Li$_3$CrH$_6$ (lithium chromium hydride) [C2/m, No. 12]
functional: HSE
m$_e$*: 0.98 m_0

C$_{16}$H$_6$Cl$_2$N$_4$ [P2$_1$/c, No. 14]
functional: mBEEF
m$_e$*: 2.74 m_0

B5PAs2Sb2 [Imm2]
functional: r²SCAN
m$_e$*: 0.38 m_0

ordered Na$_{0.8}$Li$_{0.2}$I [R-3m, No. 166]
functional: mBJ
m$_e$*: 0.35 m_0